LDA run on zirconium nickel tin half-Heusler finished: elastic modulus C33 = 276 GPa, elastic modulus C44 = 75.4 GPa, elastic modulus C66 = 75.4 GPa
evGW0 run on red bronze KMo3O9 (C2/m), on the r2SCAN structure finished: theoretical smallest direct band-gap energy E_g,dir = 1.57 eV